{"compound": "HfO2 (monoclinic, (001) orientation) on SiO2 (amorphous)", "system": "O atom (bonded to 1 Si at 1.59 Å and 1 Hf at 1.99 Å with an angle of 130°; bonded to the added Hf; 1.9 Å into the amorphous SiO2 from the interface) at interstitial Hf (charge +4; 1.4 Å into the amorphous SiO2 from the interface) in a stack", "method": "r2SCAN ΔSCF on HSE06 geometries", "remark": "atoms' shifts narrowly missed their lab check; one small model of the interface; includes a wider rearrangement of the stack; atoms move off their sites; includes this model's interface dipole", "O 1s binding energy shift with respect to the average peak position within the monoclinic HfO2 without the defect [eV]": 1.96}
{"compound": "hafnium tribromide", "space_group": "P63/mcm", "method": "optB88-vdW//rev-vdW-DF2", "remark": "not checked against measurements; has imaginary modes; open d shells are described poorly without a U", "ΔfH at T = 298 K, harmonic, referenced to Hf(s) + Br2(g) at p(Br2) = 1 bar [eV per atom]": -1.609}
{"compound": "gaseous SbEtCl2", "system": "name: dichloro(ethyl)antimony", "method": "r2SCAN-D4//ωB97X-D3(BJ)", "remark": "not checked against measurements", "first vertical ionization energy [eV]": 9.15, "adiabatic ionization potential [eV]": 8.83, "adiabatic electron affinity Eea [eV]": 1.65, "anion VDE [eV]": 3.16}
{"compound": "non-crystalline In-Zn oxide of metal composition In:Zn = 1:1", "system": "O atom (of those within 4 Å) whose 1s level changes most at interstitial H (charge -1)", "method": "r2SCAN ΔSCF", "remark": "not checked against measurements; a learned potential made the glass; without the cell's charged background, about 0.2 eV higher per unit of positive charge; some sites may ionize in a larger cell; some sites include a lasting rearrangement of the glass; most sites probably have a lower form", "ΔEB(O 1s) relative to the O average in the defect-free film (mean of 16 sites) [eV]": -0.40, "O 1s core-level shift (CLS) from the mean O 1s BE of the defect-free film, minimum across 16 sites [eV]": -1.09, "maximum ΔEB(O 1s) over 16 sites, referenced to the mean for O in the defect-free film [eV]": 0.16, "O 1s core-level binding energy shift relative to the O average in the defect-free film, averaged over the 3 sites bonded to 2 In and 1 Zn [eV]": -0.38, "O 1s core-level binding energy shift relative to the O average in the defect-free film, averaged over the 4 sites bonded to 2 In and 2 Zn [eV]": -0.36, "O 1s core-level binding energy shift relative to the O average in the defect-free film, averaged over the 3 sites bonded to 3 In and 1 Zn [eV]": -0.51}
{"compound": "reaction Ta(N(CH3)2)* → Ta(CH3NCH2)* + H* on Si-terminated TaSi2(10-12)", "method": "r2SCAN+rVV10//rev-vdW-DF2", "remark": "the same calculation in rev-vdW-DF2 missed its lab check; the barrier may be too low, as DFT didn't follow the whole path", "reaction barrier measured from the adsorbed reactant [eV]": 1.14}
{"compound": "gas-phase reaction of W(CO)5 with Si2H6 giving the oxidative-addition product W(SiH3)2(CO)5", "method": "ωB97M-V//ωB97X-D3(BJ) (ωB97X-V for some structures)", "remark": "this method missed its lab check on activation energies", "enthalpy barrier at 298 K with respect to the free reactants on the singlet potential energy surface [kJ/mol]": -22.9}
{"compound": "gaseous MoCl3(OEt)", "system": "name: trichloro(ethoxo)molybdenum", "method": "ωB97M-V without VV10//ωB97X-D3(BJ)", "permanent dipole moment (PDM) [D]": 4.18}
{"compound": "wurtzite-type GaN with lithium substituted on 8.33% and hafnium on 16.7% of the cation sites", "system": "fully relaxed, single Ga36Hf8Li4N48 SQS, single domain", "method": "DFT-PBEsol", "remark": "the same calculation in r2SCAN+rVV10 missed its lab check", "d33 [pm/V]": 9.4, "d31 [pm/V]": -3.5, "d15 [pm/V]": -3.9, "effective piezoelectric coefficient d33,f of a clamped film along c [pm/V]": 6.45}
{"compound": "reaction Nb(CH3)3Cl2(g) + 7 SiH4(g) → NbSi2(s) + 3 SiH3CH3(g) + 2 SiH3Cl(g) + 13/2 H2(g)", "method": "r2SCAN+rVV10//rev-vdW-DF2", "remark": "this method missed its lab check, putting depositions too far uphill", "electronic energy change of the reaction, ΔE [eV]": -3.98, "Gibbs reaction energy at 200 °C, all gases at 1 bar each [eV]": -5.76, "Gibbs reaction energy at 300 °C, all gases at 1 bar each [eV]": -6.11, "Gibbs reaction energy at 400 °C, all gases at 1 bar each [eV]": -6.47}
{"compound": "a single Ti adatom on Ti(0001) under 1.5% of biaxial compression", "method": "DFT-PBEsol", "remark": "the same calculation in r2SCAN+rVV10 missed its lab check on metal adatoms; the program warned about an electronic state", "E_ads (vs. isolated atom, negative = bound) [eV]": -5.190}
{"compound": "hydrogenated amorphous silicon carbonitride (SiCN:H) with 21% H (modelled as Si46N32C26H28)", "system": "one Cl2 molecule, at one cell's lowest site, centred 2.6 Å from the nearest atom of the undisturbed glass, closest contact Cl to H 2.38 Å, at rest", "method": "r2SCAN+rVV10", "remark": "the glass is a bond-switching model; for the intact gas, which may also react with the glass", "maximum guest harmonic frequency in the frozen-host approximation [cm⁻¹]": 400, "2nd highest harmonic frequency from the guest-only partial Hessian [cm⁻¹]": 170, "3rd largest harmonic wavenumber of the guest species with the host immobilized [cm⁻¹]": 150, "4th largest harmonic wavenumber of the guest species with the host immobilized [cm⁻¹]": 100, "5th largest harmonic wavenumber of the guest species with the host immobilized [cm⁻¹]": 80, "6th largest harmonic wavenumber of the guest species with the host immobilized [cm⁻¹]": 60}
{"compound": "clean, 2×1-reconstructed (001) face of silicon", "system": "band of the bend of SiH bonded to C and two Si (the lower in wavenumber of 2 such; one mode per cell) at the reacting site after the step SiH4(g) → SiH3* + H* (at the two atoms of one dimer (bare Si and bare C)), computational cell 2.4 nm² in area", "method": "r2SCAN+rVV10", "remark": "not checked against measurements; this method's intensities are noisy on Si and Ge, and weak ones by twofold or more; the structure has an imaginary mode, so may not be a minimum; the product may have lower forms", "absolute IR intensity A per cell (E-field perpendicular to the surface) [km/mol]": 0.0}
{"compound": "amorphous In-Zn oxide (In:Zn = 1:3)", "system": "Zn atom (bonded to 4 O; 3.63 Å from the defect) at an O vacancy holding two H (charge +2; as one H on metal and a hydroxyl; the missing O was bonded to 1 In and 3 Zn; nearest metals Zn at 2.0 Å, Zn at 2.3 Å, Zn at 2.4 Å, In at 2.4 Å and Zn at 3.2 Å)", "method": "HSE06 on r2SCAN geometries", "remark": "such values missed their lab check; a learned potential made the glass", "⁶⁷Zn quadrupole coupling C_Q (eQV_zz/h) [MHz]": -18.3}
{"compound": "Rh", "space_group": "Fm-3m", "system": "S trapped at a vacancy", "method": "RPBE on rescaled r2SCAN geometries", "remark": "not checked against measurements", "log10 of the vacancy concentration per host atom required to trap 50% of the S at 100 °C": -33.9, "log10 of the vacancy concentration per host atom required to trap 50% of the S at 400 °C": -19.6, "log10 of the vacancy concentration per host atom required to trap 50% of the S at 800 °C": -13.1}
{"compound": "interface between SiO2 and Si(111) in model 2", "system": "Si dangling bond (backed by three Si, a centre of the Pb family) near the interface, d_int = 1.1 Å (in Si, from interface #2)", "method": "DFT-HSE06", "remark": "one site in one model; this method failed its lab check", "Fermi level above the amorphous SiO2 VBM at which charge states 0 and -1 have equal formation energy [eV]": 4.59, "depth of the (0/-1) defect level below the conduction band edge of amorphous SiO2 [eV]": 2.88}
{"compound": "zinc blende SiGe", "system": "complex of phosphorus incorporated on the germanium sublattice and hydrogen at an interstitial site, an ordered alloy, charge 0, C3v symmetry, local vibrational mode: the 2nd highest of 4, a bend or wag of H across its bond to Si, 2-fold degenerate", "method": "HSE06 at r2SCAN's lattice", "harmonic frequency calculated in the 64-atom host supercell with one k-point [cm⁻¹]": 804}
{"compound": "the gas-phase dissociation BaCl2 → BaCl + Cl", "method": "PBE0-D3(BJ)//ωB97X-D3(BJ)", "remark": "not checked against measurements", "0 K bond dissociation energy [eV]": 4.92}
{"compound": "H_O (one H on an O site) in amorphous In-Ga-Zn oxide with In:Ga:Zn = 1:2:1", "system": "mean over 3 sites with 1 In + 2 Ga + 1 Zn around the site", "method": "DFT-HSE06", "remark": "a learned potential made the glass; not checked against measurements; the RPA puts such levels lower in energy; some of its traps are shallow in r2SCAN, and may ionise in a larger cell", "(+/-) thermodynamic transition level below the conduction band edge [eV]": -0.69, "(+1/-1) charge transition level below the conduction band minimum, after any downhill hop in each charge state [eV]": -0.91}
{"compound": "the reaction CCHCHCHC* → CCHCCHC* + H* on Co(0001)", "method": "r2SCAN+rVV10//rev-vdW-DF2", "remark": "not checked against measurements; its magnetic state may differ from rev-vdW-DF2's", "surface reaction energy ΔE, each adsorbate in its own cell [eV]": 0.73}
{"compound": "a 4-atom Pt cluster on Ru(0001), with a quarter layer of O in hcp hollows (2×2)", "system": "unreacted with the surface", "method": "r2SCAN+rVV10", "remark": "this method missed its lab check; a larger cell may hold a lower, longer shape; rests on an intact structure that is metastable against reacting with the surface; the slab's magnetism may be an artefact", "energy of the heaped or upright form less the flat-lying form [eV]": 0.73}
{"compound": "the gas-phase dissociative ionization e⁻ + GaO(OH) → Ga(OH) + O⁺ + 2 e⁻", "method": "CCSD(T)//ωB97X-D3(BJ)", "remark": "not checked against measurements", "thermodynamic energy threshold E_thr at 0 K [eV]": 16.78}
{"compound": "InGaZnO4 in the amorphous phase", "system": "O atom (bonded to 2 In, 1 Ga and 1 Zn; 3.57 Å from the defect) at interstitial H (charge +1; as a hydroxyl; nearest metals Ga at 2.4 Å, Ga at 2.7 Å, Zn at 2.7 Å, Ga at 2.8 Å and Ga at 3.2 Å)", "method": "DFT-r2SCAN", "remark": "not checked against measurements; a learned potential made the glass; includes a lasting rearrangement of the glass; without the cell's charged background, about 0.2 eV higher per unit of positive charge; with the core hole its sign may differ", "initial-state O 1s core-level shift (CLS) from the mean O binding energy in the defect-free film [eV]": 0.33, "ΔEB(O 1s, initial state) with respect to the same site in the defect-free cell [eV]": -0.02}
{"compound": "the reaction iPr-dad* → CH3CH(CH3)NCHCHNC(CH3)CH3* + H* on Al/Co-terminated CoAl(110)", "system": "iPr-dad: 1,4-diisopropyl-1,4-diazabutadiene", "method": "optB88-vdW//rev-vdW-DF2", "remark": "not checked against measurements", "surface reaction energy ΔE, each adsorbate in its own cell [eV]": -0.04}
{"compound": "(0001) surface of β-Si3N4 covered by 6.0 NH2 and 6.0 NH per nm²", "system": "reaction N-Ti(NMe2)3* + NH3 → N-Ti(NH2)(NMe2)2* + HNMe2 (co-reactant's ligand exchange; following N-H* + Ti(NMe2)4 → N-Ti(NMe2)3* + HNMe2; the grafted Ti is bonded to one NH of the surface), slab model with a 1.50 nm² lateral cell", "method": "r2SCAN+rVV10", "d(H–N) at the TS (bond formed) [Å]": 1.28, "d(Ti–N) at the TS (bond formed) [Å]": 2.19, "TS bond length of the N–H bond that is cleaved [Å]": 1.29, "TS bond length of the Ti–N bond that is cleaved [Å]": 2.22, "lower-bound estimate of the transition structure's imaginary frequency [cm⁻¹]": 1097}
{"compound": "clean InP(001)-2×4 with mixed dimers", "system": "neutral Ge atom on In's site, 2.77 nm² cell", "method": "r2SCAN+rVV10", "average distance from the germanium atom in the uppermost atomic layer to the host atoms bonded to it [Å]": 2.59, "mean length of the Ge atom's bonds to the host (in the second atomic layer (a fourfold site next to one cation)) [Å]": 2.53, "mean length of the Ge atom's bonds to the host (in the second atomic layer (a fourfold site next to two cations)) [Å]": 2.60, "mean length of the Ge atom's bonds to the host (in the second atomic layer (a threefold site next to one cation)) [Å]": 2.55, "mean length of the Ge atom's bonds to the host (in the fourth atomic layer) [Å]": 2.36, "mean distance from germanium in the sixth atomic layer to its bonded host neighbours [Å]": 2.38}
{"compound": "wurtzite GaN", "space_group": "P63mc", "system": "Sc on Ga's site next to interstitial H, charge +1, Cs symmetry, atom: the defect's H, with 1 N as neighbours", "method": "DFT-r2SCAN", "Einstein frequency along the stiffest axis (all other atoms fixed) [cm⁻¹]": 3232, "single-atom vibrational frequency along the axis of intermediate stiffness with all other atoms frozen [cm⁻¹]": 992, "lowest vibrational wavenumber from the single-atom partial Hessian (all other atoms frozen) [cm⁻¹]": 949}
{"compound": "Cd single atom on pristine 1H-phase WS2 monolayer, free-standing", "system": "adsorbed state, relaxed", "method": "r2SCAN+rVV10", "remark": "this method missed its lab check", "distance from the sheet's mid-plane [Å]": 4.51}
{"compound": "first intermediate in the aqueous cleavage of the Ge-O bond of Ge(OH)F2-OGe(OH)3 (a cluster model of GeO2) by F⁻", "system": "3 further explicit waters, etchant at 1 mol/L, associative path; at this point: adduct", "method": "B3LYP-D4/C-PCM", "Ge–O distance to the leaving group [Å]": 1.776}
{"compound": "MoAl3", "space_group": "C2/m", "method": "rev-vdW-DF2", "formation energy [eV per atom]": -0.3}
{"compound": "acid hydrolysis of the Si–N bond of Si(OH)2-NH in the Si(OH)2NH(SiH2NH) ring (silicon nitride cluster model) with H3O⁺ in aqueous solution", "system": "explicit solvation by 3 further H2O, 1 mol dm⁻³ etchant, by an associative mechanism", "method": "PBE0-D3(BJ)/SMD//B3LYP-D4", "remark": "this method missed its lab check; ωB97M-V's Si-N barriers are far below those from measured etch rates", "Gibbs energy of activation at 25 °C taken as the largest increase from the reactants or any preceding minimum [kJ/mol]": 13.7, "log₁₀(k_TST/s⁻¹) per bond (25 °C, [etchant] = 1 M)": 10.4}
{"compound": "211 MAX phase Ta2AlC", "method": "DFT-PBEsol", "remark": "not checked against measurements", "ballistic conductance per unit area across the (0001) plane [×10¹⁵ S/m²]": 0.262, "ballistic conductance per unit area across the (10-10) plane [×10¹⁵ S/m²]": 0.665, "ballistic conductance per unit area across the (11-20) plane [×10¹⁵ S/m²]": 0.676, "ballistic conductance per unit area across the (10-11) plane [×10¹⁵ S/m²]": 0.657, "orientation-averaged ballistic conductance per unit area [×10¹⁵ S/m²]": 0.565}
{"compound": "gaseous AlMe2(dmp)⁺", "system": "doublet, cation of: (3-dimethylaminopropyl)dimethylaluminium", "method": "ωB97X-D3(BJ)", "stockholder (Hirshfeld) charge on Al [e]": 0.53, "Hirshfeld charge per methyl ligand [e]": -0.13, "Hirshfeld charge on the 3-dimethylaminopropyl ligand [e]": 0.72, "Hirshfeld atomic spin population of aluminum": 0.11, "Hirshfeld spin population on each methyl ligand": 0.03, "Hirshfeld spin population on the 3-dimethylaminopropyl ligand": 0.81}